| crystal | space group | functional | result |
|---|---|---|---|
| BaPdSnS4 | I4/mcm | DFT-r2SCAN | formation enthalpy -1.09 eV per atom |
| Cs2HfS3 | Cmcm | r²SCAN+rVV10 | shear modulus μ 12 GPa; Young's modulus (Y) 33 GPa |
| Gd3LuPa4O16 | P-4m2 | DFT-r2SCAN | crystal density 9.73 g/cm3; energy relative to competing phases 3 meV per atom; E_coh 7.61 eV per atom |
| trigonal Mo₆O₁₇ | P3̄m1, #164 | r²SCAN+rVV10 | formation enthalpy -2.09 eV per atom |
| cubic Ga₆InNbNi₈ | Pm3̄m, #221 | r²SCAN+rVV10 | shear modulus μ 50 GPa; Young's modulus (Y) 136 GPa |
| CaY6ThC10 | Pm | DFT-r2SCAN | crystal density 5.19 g/cm3; energy relative to competing phases 32 meV per atom; E_coh 6.46 eV per atom; N(E_F) 0.32 per eV per atom |
| (H3O)8NiSn3Cl24·32H2O | P-1 | r²SCAN+rVV10 | net magnetization 0.00 Bohr magnetons per atom |
| rhombohedral C₄Cs₆Pd₃ (123̄2) | R3̄, #148 | DFT-r2SCAN | E_surf 0.31 J m-2 |